First-principles data

r2SCAN+rVV10//rev-vdW-DF2 run on CH3CH2CHCH2 adsorbed on Ru(10-11) (remark: the same calculation in rev-vdW-DF2 missed its lab check) finished: surface binding energy of the adsorbate, E_b (negative if bound) = -2.06 eV, formation energy relative to CH4(g) and H2(g) = 1.83 eV
RPBE-D3//r2SCAN+rVV10 run on SiMe3(OH) adsorbed on Si(100)-(2×1), with one Cl on each dimer atom, coverage 0.85 per nm², intact (remark: not checked against measurements) finished: adsorption energy, negative when adsorption is favourable = -0.31 eV
HSE06-D3//r2SCAN+rVV10 run on phenol adsorbed on Si0.5Ge0.5(100)-(2×1), with one H on each dimer atom, molecular adsorbate, areal density 0.82 nm⁻² (remark: not checked against measurements; one random arrangement of the alloy) finished: adsorption energy, negative when adsorption is favourable = -0.47 eV
r2SCAN+rVV10 run on OH adsorbed on low-cristobalite SiO2(101) with a surface F density of 4.9 nm⁻², molecular adsorbate, areal density 0.61 nm⁻² (remark: not checked against measurements) finished: adsorption energy, negative when adsorption is favourable = -0.29 eV
vdW-DF2 run on SiBr4/Rh(111), clean surface, molecular adsorbate, areal density 1.01 nm⁻² (remark: the same calculation in r2SCAN+rVV10 missed its lab check; at best metastable, as a reacted form is lower in r2SCAN+rVV10) finished: adsorption energy, negative when adsorption is favourable = -0.60 eV
RPBE-D3//r2SCAN+rVV10 run on MeNH2 adsorbed on amorphous Al2O3 with 7.2 OH per nm², molecular adsorbate, areal density 0.90 nm⁻² (remark: not checked against measurements; one small patch, and a learned potential made the glass; the surface is metastable, as it has a lower form) finished: adsorption energy, negative when adsorption is favourable = -1.31 eV
rev-vdW-DF2//r2SCAN+rVV10 run on AlMe3 adsorbed on hydroxylated monoclinic HfO2(-111), with 2.3 terminal OH, 2.3 bridging OH and 2.3 H2O per nm², coverage 0.76 per nm², intact (remark: not checked against measurements; counts from the monomer, though the vapour can be largely dimers; a bond of the surface opens) finished: adsorption energy, negative when adsorption is favourable = -1.32 eV
r2SCAN+rVV10//rev-vdW-DF2 run on SiH3OC(CH3)(CHC(CH3)(O)) adsorbed on Mo(111) (remark: the same calculation in rev-vdW-DF2 missed its lab check; a lower, chelated state may have been missed) finished: surface binding energy of the adsorbate, E_b (negative if bound) = -4.17 eV, formation energy ΔE_f with respect to gaseous CH4, H2O, SiH4 and H2 = 1.66 eV
rev-vdW-DF2 run on (CH3)3CNH2 surface species on a TaSi2(10-12) slab with silicon termination (remark: this method missed its lab check) finished: surface binding energy of the adsorbate, E_b (negative if bound) = -1.16 eV, formation energy referenced to gas-phase CH4, NH3 and H2 = 1.44 eV
HSE06-D3//r2SCAN+rVV10 run on W(CO)6 adsorbed on β-Si3N4(0001) with 6.0 NH2 and 6.0 NH per nm², coverage 0.67 per nm², intact (remark: not checked against measurements; at best metastable, as a reacted form is lower in r2SCAN+rVV10) finished: adsorption energy, negative when adsorption is favourable = -0.50 eV
r2SCAN+rVV10//rev-vdW-DF2 run on HMe-amd adsorbed on Co(0001), HMe-amd: N,N'-dimethylacetamidine (remark: the same calculation in rev-vdW-DF2 missed its lab check) finished: surface binding energy of the adsorbate, E_b (negative if bound) = -1.77 eV, formation energy referenced to gas-phase CH4, NH3 and H2 = 3.37 eV
optB88-vdW//rev-vdW-DF2 run on Si3H8 adsorbed on Si/Ti-terminated C54-TiSi2(131) (axes a < b < c) (remark: the same calculation in rev-vdW-DF2 missed its lab check) finished: surface binding energy of the adsorbate, E_b (negative if bound) = -1.89 eV, formation energy relative to SiH4(g) and H2(g) = -1.69 eV
RPBE//rev-vdW-DF2 run on CH3CCC(CH3)O adsorbed on Al/Ni-terminated NiAl(110) (remark: the same calculation in rev-vdW-DF2 missed its lab check) finished: surface binding energy of the adsorbate, E_b (negative if bound) = -1.26 eV, formation energy referenced to gas-phase CH4, H2O and H2 = 6.63 eV
ωB97M-V//r2SCAN+rVV10 run on HBr adsorbed on bare anatase TiO2(101), coverage 0.86 per nm², intact (remark: not checked against measurements; at best metastable, as a reacted form is lower in r2SCAN+rVV10) finished: adsorption energy, negative when adsorption is favourable = -0.43 eV
RPBE-D3//r2SCAN+rVV10 run on Ta(NtBu)(NEt2)3 adsorbed on fluorinated monoclinic ZrO2(-111), with 18.0 F per nm², molecular adsorbate, areal density 0.56 nm⁻² (remark: not checked against measurements; the surface is metastable, as it has a lower form; a bond of the surface opens) finished: adsorption energy, negative when adsorption is favourable = -1.88 eV
rev-vdW-DF2 run on CH2CHCCH adsorbed on Mo/N-terminated β-Mo2N(001) (remark: this method missed its lab check; the program warned about an electronic state) finished: surface binding energy of the adsorbate, E_b (negative if bound) = -3.65 eV, formation energy relative to CH4(g) and H2(g) = 3.25 eV
RPBE-D3//r2SCAN+rVV10 run on atomic H adsorbed on hydroxylated bixbyite Y2O3(111), with 3.1 bridging OH per nm², surface coverage 0.52 /nm² (remark: not checked against measurements) finished: adsorption energy, negative when adsorption is favourable = -1.36 eV, E_ad referenced to 0.5 H2 = 0.93 eV
r2SCAN+rVV10 run on SiMe3(OMe) adsorbed on bare Cu2O(111), molecular adsorbate, areal density 0.81 nm⁻² (remark: not checked against measurements) finished: adsorption energy, negative when adsorption is favourable = -1.24 eV
vdW-DF2 run on SiF2 adsorbed on a bare CoSi2(111) slab with a Si-Co-Si surface trilayer, molecular adsorbate, areal density 0.91 nm⁻² (remark: not checked against measurements) finished: adsorption energy, negative when adsorption is favourable = -1.36 eV
ωB97M-V//r2SCAN+rVV10 run on atomic F on GaN(0001) with a 3:1 mix of OH and H2O on the top-layer Ga atoms, surface coverage 0.95 /nm² (remark: not checked against measurements; the slab has an unscreened polarization field; the surface is metastable, as it has a lower form; a bond of the surface opens) finished: adsorption energy, negative when adsorption is favourable = -1.53 eV, E_ad referenced to 0.5 F2 = -0.71 eV
optB88-vdW//rev-vdW-DF2 run on surface-bound SiI3CH3 on (210)-oriented TiSi (silicon termination, axial lengths b < c < a) (remark: the same calculation in rev-vdW-DF2 missed its lab check; an adsorbate has partly split; some starts fell apart, so it may be short-lived) finished: surface binding energy of the adsorbate, E_b (negative if bound) = -2.01 eV, formation energy ΔE_f with respect to gaseous CH4, SiH4, HI and H2 = -4.02 eV
RPBE//rev-vdW-DF2 run on Cl adatom on Ni/Si-terminated NiSi(111) at an initial O coverage of 10.4 nm⁻², surface cell area 1.16 nm² (remark: the same calculation in rev-vdW-DF2 missed its lab check on clean surfaces; the surface itself rearranges; the layer rearranges into a lower form than its reference; an adsorbed state may be short-lived; the layer has a lower arrangement that the search missed; the search may have missed a lower arrangement of the layer; may include a further rebuilding of the surface) finished: surface binding energy of the adsorbate, E_b (negative if bound) = -3.17 eV, change in adsorbate binding energy from the clean surface (positive = weakened, negative = strengthened) = 0.28 eV
RPBE-D3//r2SCAN+rVV10 run on ZnCl2 on hydroxylated bixbyite In2O3(111) with 3.4 bridging OH per nm², molecular adsorbate, areal density 0.56 nm⁻² (remark: not checked against measurements; a bond of the surface opens) finished: adsorption energy, negative when adsorption is favourable = -1.83 eV
rev-vdW-DF2 run on NH adsorbed on bare cubic TaN(100), distorted, coverage 0.65 per nm², intact (remark: the same calculation in r2SCAN+rVV10 missed its lab check; the thin slab distorts; the surface is metastable, as it has a lower form) finished: adsorption energy, negative when adsorption is favourable = -5.22 eV